Simulation summary

Q: What does r²SCAN give for an extra scandium atom in amorphous hydrogenated silicon carbide (a-SiC:H) with H content of 42% (q = +1, mean over supercells) (remark: not checked against measurements; the glass is a bond-switching model; a lower path may be missing)?
A: The Em (10 Å, from lowest-energy site) is 3.09 eV.

Task: estimate the PBEsol on r²SCAN geometries result for an added Sn atom in a-TiO2 (q = +4, mean over supercells) (remark: not checked against measurements; a learned potential made the glass; a lower path may be missing).
Answer: Em (10 Å, from lowest-energy site) 2.75 eV

Task: estimate the PBEsol on r²SCAN geometries result for Ni_i in CDO (SiCOH), CH3/Si = 2/3 (q = +1, mean over supercells) (remark: not checked against measurements; the glass is a bond-switching model).
Answer: Em (10 Å, from lowest-energy site) 0.87 eV

Task: estimate the HSE06 on r²SCAN geometries result for an added Ni atom in a-Ta3N5 (q = 0, mean over supercells) (remark: not checked against measurements; a learned potential made the glass; charge or spin leaves the guest in some cells; an electronic state is unsure).
Answer: Em (10 Å, from lowest-energy site) 1.69 eV